First-principles data

r2SCAN meta-GGA predicts that an O atom (bonded to 2 Ga and 2 Zn at 1.86 to 2.29 Å) in low-density non-crystalline InGaZnO₄ (mass density 5.53 g/cm³) (defect-free, quenched sample 3) (remark: such values missed their lab check; a learned potential made the glass) has a ¹⁷O C_Q of -2.27 MHz and an asymmetry parameter of the nuclear quadrupole interaction of 0.74.